Calculated properties

[MACE-MPA-0 (machine-learned potential)] intermetallic Mg5Cu3 (Cmmm, no. 65): lowest q = 0 optical phonon frequency ν_opt (minus sign if imaginary) = 44.73 cm-1
[r²SCAN] YPt2Ge2 (P4/nmm), at 12 GPa: lowest q = 0 optical phonon frequency ν_opt (minus sign if imaginary) = 59.01 cm-1
[MACE-MPA-0 (machine-learned potential)] intermetallic Au2ZnIn3 (Pn-3m, no. 224): lowest q = 0 optical phonon frequency ν_opt (minus sign if imaginary) = 34.66 cm-1
[GGA-PBEsol] intermetallic PuOs2Sn2 (I4/mmm, no. 139): lowest q = 0 optical phonon frequency ν_opt (minus sign if imaginary) = -57.37 cm-1
[GGA-PBEsol] intermetallic HfPd2In (P4/mmm, no. 123), (001) in-plane biaxial strain of +1.6%, no out-of-plane cell relaxation: lowest q = 0 optical phonon frequency ν_opt (minus sign if imaginary) = 78.25 cm-1
[PET-OMat-S (machine-learned potential)] intermetallic Ta3W4 (I4/mmm, no. 139): lowest q = 0 optical phonon frequency ν_opt (minus sign if imaginary) = 63.32 cm-1
[PET-MAD-S 1.6 (machine-learned potential)] ZrTi7S8 (P-6m2): lowest q = 0 optical phonon frequency ν_opt (minus sign if imaginary) = 149.4 cm-1
[SevenNet-0 (machine-learned potential)] intermetallic Hf6AlGa (P-6m2, no. 187): lowest q = 0 optical phonon frequency ν_opt (minus sign if imaginary) = 16.46 cm-1
[PET-OMat-S (machine-learned potential)] Ir3Fe3Cu2 (Cmmm): lowest q = 0 optical phonon frequency ν_opt (minus sign if imaginary) = 91.56 cm-1
[PET-OMat-S (machine-learned potential)] Sr3CuRuO6 (strontium copper ruthenium oxide) (C2/c, no. 15): lowest q = 0 optical phonon frequency ν_opt (minus sign if imaginary) = 90.85 cm-1
[GGA-PBEsol] In5Ga2N7 (R3m): lowest q = 0 optical phonon frequency ν_opt (minus sign if imaginary) = 41.06 cm-1
[GGA-PBEsol] RbK4CuAs2 (rubidium potassium copper arsenide) (R-3m, no. 166): lowest q = 0 optical phonon frequency ν_opt (minus sign if imaginary) = 49.28 cm-1